DFT results

compound	space group	case	theory	remark	result
the reaction Al(CH3)2Cl2* + Cu* → Al(CH3)Cl2* + Cu(CH3)* on Al/Cu-terminated θ-CuAl2(101)	-	-	rev-vdW-DF2	this method missed its lab check; a lower path, on which other bonds change too, may exist	activation energy relative to the separately adsorbed reactants 1.13 eV
Ru(acac)2(CO)2* → Ru(CH3C(O)CHC(CH2)O)(acac)(CO)2* + H* on Ru(10-15)/CH3 (4.1 CH3 per nm²)	-	1.69 nm² cell, acac: acetylacetonate	rev-vdW-DF2	this method missed its lab check on clean surfaces' barriers; it binds differently on the clean surface	coverage-induced shift of the transition-state energy from its clean-surface value, both relative to the gas phase 1.26 eV
N_O defect near the interface between amorphous HfO2 and the amorphous InGa3Zn2O8 beneath it	-	at a depth of 1.9 Å in amorphous HfO2 from interface 1, with 3 Hf and 1 Zn nearest neighbors	HISS	one site in one model; shallow levels aren't counted; includes a wider rearrangement of the stack; a more oxidized form may be more stable	most stable defect charge state with the Fermi energy at the amorphous InGa3Zn2O8 valence-band edge 5 e; stable charge state at the CBM of amorphous InGa3Zn2O8 -1 e
reaction CH* → C* + H* on Sc/Si-terminated ScSi(010) (axes c < a < b)	-	-	harmonic transition-state theory on optB88-vdW//rev-vdW-DF2	the same calculation in rev-vdW-DF2 missed its lab check on barriers	log10(k1/s⁻¹), forward step, T = 200 °C 1.2; log10(k1/s⁻¹), forward step, T = 300 °C 3.2; log10(k1/s⁻¹), forward step, T = 400 °C 4.7; lg(k_rev/s⁻¹) at 300 °C, site-normalised, unit coverages 7.2
hafnium(IV) silicate (HfSiO4)	I41/amd	Ti incorporated on the Hf sublattice paired with an interstitial H atom, charge 0, C1 symmetry, local vibrational mode: the 2nd highest of 3, in a phonon gap	r²SCAN	-	fractional contribution to the kinetic energy of the mode from one oxygen atom located 0.98 Å from the defect hydrogen 0.51; mode KE fraction on one nearby Si 0.23; fractional contribution of the defect's hydrogen atom to the kinetic energy of the mode 0.16
β-gallia	C2/m	C incorporated on the O sublattice paired with Si incorporated on the Ga sublattice, charge 0, at a 3-fold site of O and a 4-fold site of Ga, C1 symmetry, local vibrational mode: the 2nd highest of 4	HSE06 at r2SCAN's lattice	its lab check passed, but had no case like this; may lie within the host's longitudinal optical band	harmonic vibrational wavenumber 853 cm⁻¹
interstitial oxygen near the 4H-SiC(0001)/Al2O3 interface	-	0.4 Å inside the a-Al2O3 layer from interface 2, the (000-1) C face of 4H-SiC, (1 Al, 1 C) bonding in the +1 charge state, (1 Al, 1 C) in the 0 charge state	r²SCAN	one site in one model; shallow levels aren't counted	charge state of lowest formation energy for EF from Ev to Ec of 4H-SiC 0.00 e
Mo(110)-(2×1)-O with O in threefold hollows at half-monolayer coverage	-	band of the in-plane vibration of H bonded to three Mo (mixed with the up-and-down vibration of H bonded to three Mo; the higher in wavenumber of 2 such; one mode per cell) at the reacting site after the step H2S → SH* + H* (H2S dissociates at a bond to H), 1.1 nm² surface cell	rev-vdW-DF2	such values missed their lab check in r2SCAN+rVV10; the product may have lower forms	ω_harm 827 cm⁻¹